{"compound": "Ti4Zn", "space_group": "I4/mmm", "system": "-2.4% biaxial strain in the (100) plane", "method": "HSEsol", "atomic volume [Å³/atom]": 15.7}
{"compound": "LaRh2Pt3", "space_group": "Cmmm", "method": "DFT-r2SCAN", "resistivity ρ at 300 K [μΩ cm]": 21.3}
{"compound": "Al6 Co1 La1", "space_group": "P4/mmm, no. 123", "method": "DFT-r2SCAN", "electronic DOS in a window of about ±0.2 eV centered on the Fermi energy [states/eV per atom]": 0.401}
{"compound": "Ag1 Al3 Zr4", "space_group": "Pmmm, no. 47", "method": "SOGGA", "electronic DOS in a window of about ±0.2 eV centered on the Fermi energy [states/eV per atom]": 0.769}
{"compound": "cubic calcium ferrate(IV)", "method": "DFT-PBEsol", "remark": "without LO-TO splitting", "ω_max(Γ) [1/cm]": 621}
{"compound": "Mg4Zn2GeO8", "space_group": "I4/mmm", "method": "DFT-PBEsol", "isotropic aggregate VS [km/s]": 4.360, "Debye temperature from elastic constants [K]": 668.4}
{"compound": "chalcopyrite copper indium sulfide", "space_group": "I-42d, no. 122", "system": "-2% (100) biaxial strain", "method": "PET-MAD-S 1.6 (machine-learned potential)", "lowest optical phonon frequency at Γ (imaginary shown as negative) [1/cm]": 62.10}
{"compound": "Br2 Fr2 I1 K1", "space_group": "C2/m, no. 12", "method": "PET-MAD-S 1.6 (machine-learned potential)", "atomic volume [Å³/atom]": 49.0}
{"compound": "Co1 Nb1 O6 V1", "space_group": "P1, no. 1", "method": "vdW-DF-C09", "computed VBM–CBM gap [eV]": 0.00}
{"compound": "La1 Li1 Mg1 Pd2", "space_group": "I-4m2, no. 119", "system": "ε_[100] = +0.8%, uniaxial", "method": "OFR2", "atomic volume [Å³/atom]": 20.0}
{"compound": "Zr4AuCu", "space_group": "Cmmm", "method": "DFT-PBEsol", "formation energy per atom [eV per atom]": -0.28}
{"compound": "Eu1 Ni3", "space_group": "R-3m, no. 166", "method": "AM05+U+SOC", "magnetic moment [μ_B/atom]": 1.66}
{"compound": "HgBiOTe", "space_group": "Cmme", "system": "at 1.5 GPa", "method": "DFT (LDA)", "electronic DOS in a window of about ±0.2 eV centered on the Fermi energy [states/eV per atom]": 0.624}
{"compound": "S1 Se5 Sn3", "space_group": "P3m1, no. 156", "method": "GLLB-SC", "harmonic average of the effective mass of holes over crystal directions [m_0]": 0.553}
{"compound": "TiRhCu2", "space_group": "I4/mmm", "method": "DFT (LDA)", "atomic volume [Å³/atom]": 12.4}
{"compound": "B3As2Sb", "space_group": "I-4m2", "system": "+4.5% shear strain between [001] and [110]", "method": "HSE03", "computed VBM–CBM gap [eV]": 1.03}
{"compound": "GeSe2", "space_group": "P3121", "method": "WC", "remark": "without LO-TO splitting", "ω_max(Γ) [1/cm]": 273}
{"compound": "As1 B4 P2 Sb1", "space_group": "Amm2, no. 38", "system": "P = 10 GPa", "method": "DFT-r2SCAN", "cell length a [Å]": 3.301, "unit-cell edge length b [Å]": 6.614, "unit-cell parameter c [Å]": 9.408, "mass density [g/cc]": 4.881, "average nearest-neighbor distance [Å]": 1.982, "shortest Sb–neighbor distance in the first coordination shell [Å]": 2.133}
{"compound": "cubic Pt3Al", "system": "-1.2% (001) biaxial strain", "method": "OFR2", "atomic volume [Å³/atom]": 14.4}
{"compound": "ordered Hg0.4Cd0.6S0.2Se0.8", "space_group": "Imm2, no. 44", "method": "PET-OMat-S (machine-learned potential)", "atomic volume [Å³/atom]": 29.5}
{"compound": "H6 Li1 Na2 Rh1", "space_group": "P-3m1, no. 164", "method": "AM05", "atomic volume [Å³/atom]": 11.8}
{"compound": "LaScIn4", "space_group": "P6/mmm", "method": "DFT-PBEsol", "formation energy per atom [eV per atom]": -0.46}
{"compound": "Ag5 Y1", "space_group": "F-43m, no. 216", "method": "r2SCAN-L", "formation energy per atom [eV per atom]": -0.14}
{"compound": "ordered BeZn0.5Cd0.5Se2", "space_group": "I-4, no. 82", "method": "HISS", "atomic volume [Å³/atom]": 20.8}
{"compound": "Al1 Ni2 Ru3", "space_group": "P3m1, no. 156", "method": "DFT-PBEsol", "remark": "without LO-TO splitting", "ω_max(Γ) [1/cm]": 375}
{"compound": "Pt1 Rh2 Sc3", "space_group": "P4/mmm, no. 123", "method": "PET-MAD-S 1.6 (machine-learned potential)", "lowest optical phonon frequency at Γ (imaginary shown as negative) [1/cm]": 76.80}
{"compound": "Au2 Ba1 Rh1", "space_group": "R-3m, no. 166", "method": "DFT-r2SCAN", "ab-plane electron-phonon resistivity at room temperature [μΩ cm]": 20.89, "300 K lattice-scattering resistivity along c [μΩ cm]": 129.9, "electron-phonon coupling constant λ": 0.396, "electronic mean free path ℓ at room temperature [nm]": 6.437}
{"compound": "Cs1 La1 O2", "space_group": "P6_3/mmc, no. 194", "method": "DFT-PBEsol", "remark": "without LO-TO splitting", "ω_max(Γ) [1/cm]": 422}
{"compound": "C1 Sn5", "space_group": "P-6m2, no. 187", "method": "HISS", "electronic DOS in a window of about ±0.4 eV centered on the Fermi energy [states/eV per atom]": 0.194}
{"compound": "Ba1 Ge1 Sb1", "space_group": "P-6m2, no. 187", "system": "same cell size and shape as BaGeAs", "method": "DFT-HSE06", "computed VBM–CBM gap [eV]": 0.00}
{"compound": "RbLiO2", "space_group": "P63/mmc", "method": "r2SCAN-L", "harmonic average of the effective mass of holes over crystal directions [m_0]": 1.799}
{"compound": "Mg1 Pd3 Sc2", "space_group": "P4/mmm, no. 123", "system": "+3.6% strain along [110], no Poisson relaxation", "method": "DFT-r2SCAN", "remark": "without LO-TO splitting", "ω_max(Γ) [1/cm]": 268}